* Ge3N4 (germanium nitride) (space group I-43d): PBEsol total-energy difference E − E_P63/m 44.83 meV atom⁻¹
* Be2YN2Cl (space group P-6m2): LDA (remark: doubtful) hole conductivity effective mass (directional harmonic mean) 1.162 m0
* RuCo2Ni2Si10 (space group I4mm): SevenNet-0 (machine-learned potential) lowest optical-branch frequency at the BZ center (negative for an imaginary mode) 47.43 cm-1
* cubic BaZrO3 (space group Pm-3m), started as P4mm: MACE-MPA-0 (machine-learned potential) bulk elastic modulus 150 GPa